Computed values

We ran r2SCAN+rVV10 on BaS2C2N2 (No. 15) and found that its density ρ is 2.89 g cm⁻³, its energy above the convex hull of competing phases is 144 meV atom⁻¹ and its cohesion energy is 5.37 eV per atom.
When BaNaBO3 (No. 12) is calculated with r²SCAN, the density ρ is 4.50 g cm⁻³, the energy above the convex hull of competing phases is -36 meV atom⁻¹ and the cohesion energy is 5.71 eV per atom.
When NiGeO3 (No. 15) is calculated with r2SCAN+U+rVV10, the density ρ is 5.61 g cm⁻³ and the energy above the convex hull of competing phases is 38 meV atom⁻¹.
We ran r²SCAN on AgPdY (No. 62) and found that its density ρ is 8.16 g cm⁻³, its energy above the convex hull of competing phases is -6 meV atom⁻¹, its cohesion energy is 4.34 eV per atom and its DOS(EF) is 0.48 per eV per atom.
We ran r²SCAN on alpha-Cu2BaSe2 and found that its density ρ is 6.48 g cm⁻³, its energy above the convex hull of competing phases is 1 meV atom⁻¹ and its cohesion energy is 4.03 eV per atom.
When PdPS (No. 60) is calculated with r2SCAN+rVV10, the density ρ is 5.18 g cm⁻³, the energy above the convex hull of competing phases is -60 meV atom⁻¹ and the cohesion energy is 4.20 eV per atom. Experiment gives PdPS (Pbcn) a density of 5.23 g/cm³ (PdPS type, 298 K, X-ray density).
We ran r2SCAN+rVV10 on HgMg2Te3 (No. 9) and found that its density ρ is 5.17 g cm⁻³, its energy above the convex hull of competing phases is 12 meV atom⁻¹ and its cohesion energy is 2.71 eV per atom.
We ran r2SCANh on Ba24Ge7ReO40 (No. 119) and found that its density ρ is 6.15 g cm⁻³ and its energy above the convex hull of competing phases is 22 meV atom⁻¹.
When Sr2SF2 (No. 164) is calculated with r²SCAN, the density ρ is 3.94 g cm⁻³, the energy above the convex hull of competing phases is 27 meV atom⁻¹ and the cohesion energy is 5.16 eV per atom.
When PdSr4O6 (No. 167) is calculated with r²SCAN, the density ρ is 5.65 g cm⁻³, the energy above the convex hull of competing phases is -29 meV atom⁻¹ and the cohesion energy is 5.01 eV per atom.
We ran r²SCAN on Al3Fe2 (No. 8) (non-spin-polarized) and found that its density ρ is 5.28 g cm⁻³, its cohesion energy is 4.17 eV per atom and its DOS(EF) is 0.43 per eV per atom.
We ran r²SCAN on IrFeMg (No. 74) and found that its density ρ is 9.83 g cm⁻³, its energy above the convex hull of competing phases is 49 meV atom⁻¹, its cohesion energy is 4.73 eV per atom and its DOS(EF) is 0.54 per eV per atom.
When MgZnTi2O6 (R3) is calculated with r²SCAN, the density ρ is 4.55 g cm⁻³, the energy above the convex hull of competing phases is 4 meV atom⁻¹ and the cohesion energy is 5.91 eV per atom.
We ran r²SCAN on Cu3KTe2 (No. 12) and found that its density ρ is 5.70 g cm⁻³, its energy above the convex hull of competing phases is 20 meV atom⁻¹ and its cohesion energy is 3.24 eV per atom.
We ran PBEsol on MnP-type PdGe (Pnma) and found that its density ρ is 9.40 g cm⁻³, its energy above the convex hull of competing phases is -66 meV atom⁻¹ and its DOS(EF) is 0.26 per eV per atom.
We ran r²SCAN on HfY4N4 (No. 166) and found that its density ρ is 6.91 g cm⁻³, its cohesion energy is 6.37 eV per atom and its DOS(EF) is 0.31 per eV per atom.